LAK on r²SCAN geometries gives an O atom (bonded to 1 In and 2 Ga; 3.05 Å from the defect) at an O vacancy holding one H (charge +1; as H on metal; the missing O was bonded to 3 Ga; nearest metals Ga at 1.9 Å, Ga at 1.9 Å, Ga at 2.6 Å, In at 3.2 Å and Ga at 3.3 Å) in non-crystalline In-Ga oxide of metal composition In:Ga = 1:2 (remark: such values missed their lab check; a learned potential made the glass) a ¹⁷O quadrupole coupling C_Q (eQV_zz/h) of 5.67 MHz.
r2SCAN predicts that an O atom (bonded to 4 In; 3.46 Å from the defect) at an O vacancy holding one H (charge +1; as H on metal; the missing O was bonded to 4 In; nearest metals In at 1.9 Å, In at 2.3 Å, In at 2.6 Å, In at 2.8 Å and In at 3.3 Å) in non-crystalline In-Ga oxide of metal composition In:Ga = 3:1 (remark: such values missed their lab check; a learned potential made the glass) has a ¹⁷O quadrupole coupling C_Q (eQV_zz/h) of 2.60 MHz and a quadrupole asymmetry parameter η of 0.23.
HSE06 on r²SCAN geometries predicts that an O atom (bonded to 3 Ga; 3.15 Å from the defect) at an O vacancy holding one H (charge +1; as H on metal; the missing O was bonded to 2 Ga and 1 Zn; nearest metals Ga at 2.0 Å, Ga at 2.0 Å, Zn at 2.6 Å, Ga at 3.1 Å and Ga at 3.3 Å) in non-crystalline Ga-Zn oxide of metal composition Ga:Zn = 5:1 (remark: such values missed their lab check; a learned potential made the glass) has a ¹⁷O quadrupole coupling C_Q (eQV_zz/h) of 4.51 MHz.
HSE06 on r²SCAN geometries predicts that an O atom (bonded to 1 Ga and 2 Zn; to 1 In, 1 Ga and 2 Zn without the defect; 2.59 Å from the defect) at interstitial H (charge -1; as a hydroxyl; nearest metals In at 2.6 Å, In at 2.6 Å, Zn at 2.8 Å, In at 2.9 Å and Zn at 3.1 Å) in a-InGaZnO (In:Ga:Zn = 2:1:2) (remark: such values missed their lab check; a learned potential made the glass; it may ionize in a larger cell; metals trap two of the electrons, and in HSE06 such forms are almost never as stable as charge +1) has a ¹⁷O quadrupole coupling C_Q (eQV_zz/h) of -3.34 MHz.